According to DFT-HSE06, a (010) slab of Sr-Y-Ni-Ga compound SrY2Ni4Ga2 (C2/m, No. 12) (film thickness 6.1 Å) has a near-Fermi-level density of states (DOS, window half-width ≈ 0.2 eV) of 0.555 states/eV per atom.